DFT results

| Formula | Case | Method | Remark | Result |
|---|---|---|---|---|
| Sr and Sn co-doped wurtzite GaN (16.7% and 16.7% of cation sites, respectively) | zero pressure, one Ga₃₂Sr₈Sn₈N₄₈ SQS, single-domain state | LDA | not checked against measurements; the gap is narrow, which makes responses unsure; linear only in small strains | 31 component of the piezoelectric stress tensor e -0.59 C/m²; 15 component of the piezoelectric stress tensor e -0.35 C/m²; substrate-clamped piezoelectric coefficient (e31,f) -0.85 C/m² |
| polar Pca2₁ phase of ZrO₂ with 6.25 cat.% V and N on 3.12% of anion sites | 0 GPa, Zr₃₀V₂O₆₂N₂ quasirandom supercell, single configuration, single domain, 1-axis on the long axis, 3-axis on the polarization vector as defined from cubic fluorite | r²SCAN | not checked against measurements | 31 component of the piezoelectric stress tensor e -2.68 C/m²; 32 component of the piezoelectric stress tensor e -2.13 C/m²; 15 component of the piezoelectric stress tensor e -0.49 C/m²; 24 component of the piezoelectric stress tensor e 0.75 C/m² |